| crystal | symmetry | case | theory | remark | result |
|---|---|---|---|---|---|
| a shorted capacitor of tetragonal (P4mm) PbTiO3 (001) between Pt(001) electrodes | - | 17 cation planes thick, ending in PbO, at -1% biaxial strain, fcc Pt strained to fit the film, abrupt single-domain model | PBEsol on r²SCAN+rVV10 geometries | the same calculation in HSE06 missed its lab check | Schottky barrier for electrons Φ_Bn (P away from the contact) 1.17 eV; electron Schottky barrier height with polarization pointing toward the interface 0.79 eV; p-type Schottky barrier with polarisation pointing away from the interface 0.53 eV; p-type Schottky barrier with polarisation pointing towards the interface 0.91 eV |
| phosphosilicate glass with one P to eight Si (modelled as Si32P4O74) | - | reaction P-O + H2 → P-H + H-O of one molecule with one P-O bond, at one 1.55 Å bond picked as typical, with the attacked P bonded to 4 O, and the leaving O to 1 P and 1 Si at an angle of 145° to the bond, at the transition state | r²SCAN+rVV10 | the glass is a bond-switching model; the highest of 2 saddles; the H passes by way of another atom; a higher saddle may lie on the way | imaginary frequency (rest of the glass fixed) 1497 cm⁻¹; d(P–O) between the attacked and leaving atoms 1.55 Å; distance of the molecule's attacking hydrogen atom from the attacked phosphorus atom 1.85 Å; distance of the transferred hydrogen from the incoming molecule's attacking hydrogen 1.09 Å; interatomic distance between the departing O and the migrating H 2.61 Å |
| elementary step SiH₂CH₃* → SiHCH₃* + H* over the silicon-terminated (021) facet of C49-phase TiSi₂ (axis convention a < c < b) | - | - | rev-vdW-DF2 | - | Si–H distance in the transition state, breaking bond 1.83 Å; ν‡ (magnitude of the imaginary frequency, fixed slab) 286 cm⁻¹; total net Bader charge of the adsorbed species in the TS geometry -0.44 e; ZPE correction to the forward barrier -0.09 eV |
| otherwise hydrogen-covered Si₀.₅Ge₀.₅(001)-(2×1) surface, epitaxially strained to the Si lattice parameter (−2.0%) | - | reaction SiHCl3(g) → SiHCl2* + Cl* (dissociative adsorption) at the two atoms of one dimer (bare Ge and bare Ge), A = 2.36 nm² per surface cell | HSE06-D3(BJ)//r²SCAN+rVV10 with a ωB97M-V cluster correction | not checked against measurements; one random arrangement of the alloy | adsorption energy before reaction (negative if bound) -0.59 eV; overall reaction energy, from the separated reactants to the product -1.75 eV |
| elementary step CH₂NH* + * → CH₂N* + H* on Mo(321) | - | - | harmonic transition-state theory on rev-vdW-DF2 | this method missed its lab check on barriers | log10 of the forward rate constant in s⁻¹ at 200 °C 5.2; log10 of the forward rate constant in s⁻¹ at 300 °C 6.6; log10 of the forward rate constant in s⁻¹ at 400 °C 7.6; 300 °C reverse rate constant per site at unit coverages, log10(k/s⁻¹) -2.0; log10 of the probability of reaction per surface impingement from the gas at 300 °C 0.0 |
| bare Ru(0001) | - | reaction Ru(tmm)(CO)3 → C7H5O3Ru* + H* (by C-H scission; Ru(tmm)(CO)3 = tricarbonyl(trimethylenemethane)ruthenium) at a full inhibitor layer of butylphosphonic acid (bound by BuPO3H2 → PC4H10O3* + ½ H2; 5.7 per nm²), less one molecule per cell,, 1.57 nm² cell, gas at 10 Pa | transition-state theory on rev-vdW-DF2//r²SCAN+rVV10 | not checked against measurements; assumes that the H is carried off; from a constrained structure, not a true saddle; the reference layer relaxed to a lower form; the top may be a constrained point on the way into the layer; with estimated vibrations | log10 of net reaction events per site per second at 150 °C, disregarding competing reactions -24.5; log10 of net reaction events per site per second at 250 °C, disregarding competing reactions -20.1; log10 of net reaction events per site per second at 350 °C, disregarding competing reactions -17.0 |
| non-crystalline In–Ga–Zn oxide with [In]:[Ga]:[Zn] = 1:2:1 | - | O atom (neighbours Ga at 1.83 Å (which has 5 O), Ga at 1.88 Å (4 O), In at 2.14 Å (6 O); 2.69 Å from the defect) at interstitial H (charge -1; as H on metal; nearest metals Zn at 1.7 Å, Ga at 1.9 Å, Zn at 2.6 Å, Ga at 2.9 Å and In at 3.0 Å) | r²SCAN | such values missed their lab check; a learned potential made the glass; usually not the lowest form at this charge; includes a lasting rearrangement of the glass | ¹⁷O QCC (C_Q) 3.50 MHz; η (EFG) 0.83 |
| clean (100)-oriented TiN surface | - | reaction AlMe3 → C3H8Al* + H* (by C-H scission, with the H going to the surface's N; AlMe3 = trimethylaluminium), A = 1.16 nm², P = 10 Pa | transition-state theory on optB88-vdW//r²SCAN+rVV10 | r2SCAN+rVV10 missed its lab check on sticking probabilities; with estimated vibrations | log10 of the rate constant from the adsorbed state in s⁻¹ at 250 °C -0.3 |
| α-quartz SiO₂ | - | F–F complex (Fᵢ–Fᵢ), charge -1, spin 1/2, about C1 symmetry, nucleus: Si with 4 O at 1.60 to 1.66 Å, 1.66 Å from the atom with the most spin | DD-PBE0 on HSE06 geometries | this charge is never the stable one; HSE06, which gave the structure, may spread the hole too far; the isotropic part lacks core polarization | isotropic hyperfine constant a(²⁹Si) 25.0 MHz; axial component b of the ²⁹Si hyperfine tensor (A∥ = a + 2b) -1.28 MHz |
| β-Si₃N₄(0001) functionalized with NH₂ at 6.0/nm² and NH at 6.0/nm² | - | band of the symmetric N-H stretch of weakly hydrogen-bonded NH2 bonded to Si (2 modes per cell) at the reacting site after the step Mo(CO)6 → Mo(CO)5* + CO, in-plane cell area of 1.5 nm² | r²SCAN+rVV10 | such values missed their lab check in r2SCAN+rVV10; the product may have lower forms | intensity-weighted centroid of the harmonic frequencies 3526 cm⁻¹; harmonic frequency ω of the deuterated analog (D for H) 2549 cm⁻¹ |
| CdPd | P4/mmm | - | RPBE + Boltzmann transport | the same calculation in r2SCAN missed its lab check | electron-phonon resistivity at 295 K along [100] 5.00 μΩ·cm; phonon-limited electrical resistivity along c at 295 K 2.50 μΩ·cm; average electrical resistivity over crystal directions at 295 K, phonon scattering only 3.75 μΩ·cm |
| wurtzite GaN with Sc on 41.7% of the cation sites | - | (0001) film at -1% biaxial strain, one quasi-random Ga28Sc20N48 cell, uniform polarization reversal through the layered hexagonal structure | r²SCAN+rVV10 | - | transition-state volume per cation 22.87 Å3; (c/a)_TS 1.470; calculated E_g (at the transition state) 2.33 eV |
| sulfur interstitial at the Σ75 asymmetric grain boundary (3 -4 0)/(2 -11 10) in face-centered cubic copper, misorientation angle 52.2° | - | MLIP stability rank 2/62 (rank 1 most stable), solute coverage 1.04 atoms/nm² | r²SCAN | not checked against measurements | energy of segregation from the most favorable bulk Cu site (negative for exothermic segregation) -1.11 eV |
| amorphous InGaZnO4 | - | O atom (bonded to 2 Ga and 1 Zn at 1.83 to 1.91 Å), defect-free, quenched sample 6 | r²SCAN | such values missed their lab check; a learned potential made the glass | ¹⁷O QCC (C_Q) 5.37 MHz; η (EFG) 0.44 |
| SiO₂ on (001) silicon (model 3) | - | added P atom (bonded to 3 Si at 2.24 to 2.30 Å; 0.8 Å into the Si from the interface) at a Si dangling bond (backed by three Si, a centre of the Pb family) with P in place of the Si (charge 0; 0.8 Å into the Si from the interface) in a stack | HSE | one small model of the interface | IAO-derived net atomic charge q(P) in the ground state -0.28 e |
| dissociative electron ionisation of an isolated NbF₃ molecule into NbF₂⁺, atomic fluorine and 2 outgoing electrons | - | - | PBE0-D3(BJ)//ωB97X-D3(BJ) | not checked against measurements; a ground state's spin is unsure | E_th (thermochemical, 0 K) 13.69 eV |
| monoclinic HfO₂ | - | C in an interstitial position (Cᵢ), charge +4, C1 symmetry, local vibrational mode: the 3rd highest of 4 | r²SCAN | its lab check passed, but had no case like this; the structure may be metastable in r2SCAN | harmonic vibrational frequency 984 cm⁻¹; harmonic wavenumber ν̃ with the defect's carbon-12 atom replaced by carbon-13 956 cm⁻¹ |
| SiHFBrI → SiHFI + Br (gas phase) | - | - | PBE0-D3(BJ)//ωB97X-D3(BJ) | not checked against measurements | D_0 3.92 eV |
| reaction TiCl4* + SiCl3* → TiCl3* + SiCl4* on Si-terminated TiSi(210) (axes b < c < a) | - | - | harmonic transition-state theory on r²SCAN+rVV10//rev-vdW-DF2 | the same calculation in rev-vdW-DF2 missed its lab check on barriers | lg(k_f/s⁻¹) at 200 °C, site-normalised, unit coverages -8.6; lg(k_f/s⁻¹) at 300 °C, site-normalised, unit coverages -5.0; lg(k_f/s⁻¹) at 400 °C, site-normalised, unit coverages -2.4; 300 °C reverse rate constant per site at unit coverages, log10(k/s⁻¹) 6.9 |
| α-AlF₃ | R-3c | Ge substitutional on Al (Ge_Al) | DD-RSH-CAM | this method missed its lab check | upper limit of the stable charge-state range 1 e; lowest stable charge state -1 e |
| bond-breaking step that turns adsorbed CH₃CCH₂ into adsorbed CH₂CCH₂ plus hydrogen adatom on Ni/Si-terminated NiSi(111) | - | - | RPBE//rev-vdW-DF2 | not checked against measurements | reaction energy E_rxn, non-interacting separate adsorbates 0.36 eV |
| ZrO₂ in the tetragonal P42/nmc structure with Cd replacing 3.12% of the cations, charge-balanced by vacancies on 1.56% of the O sites | - | fully relaxed, single Zr₃₁CdO₆₃ SQS | r²SCAN+rVV10 | - | mean atomic charge of Cd from Bader analysis 1.35 e; mean atomic charge of Zr from Bader analysis 2.69 e; mean atomic charge of O from Bader analysis -1.35 e |
| rutile TiO2 with 1 Mg for Ti and 2 Ta for Ti in 8 formula units | - | lowest arrangement found, stress-free, space group Imm2 | r²SCAN+rVV10 | not checked against measurements | maximum deviation of oxygen from its ideal crystallographic position 0.10 Å |
| gas-phase ion-pair formation e⁻ + Hf(MeCp)2Me(OMe) → Hf(MeCp)2(OMe)⁺ + CH3⁻ + e⁻ | - | - | B2GP-PLYP-D3(BJ)//ωB97X-D3(BJ) | not checked against measurements | E_th (thermochemical, 0 K) 8.08 eV |